Computed values

Calculations on Cr2ReMoO12 [Pm] with rev-vdW-DF2 yield an energy of mixing ΔE_mix (reference states: CrMoO6 and CrReO6, both in space group P21/m) of -1.798 meV atom⁻¹.